Calculated properties

At the r²SCAN+rVV10 level, Li3Pb2Br7 (Cmc21) shows a minimum Li–Br interatomic distance of 2.47 Å and a minimum Pb–Br interatomic distance of 2.93 Å.
At the DFT (r2SCAN) level, VCo6Ga5 (Cmmm) shows a minimum Co–Ga interatomic distance of 2.45 Å and a minimum V–Co interatomic distance of 2.46 Å.